DFT results

Si₂HCl₅ in P2₁/c, monoclinic by HSE06+D3 => average volume per atom 29 Å3/atom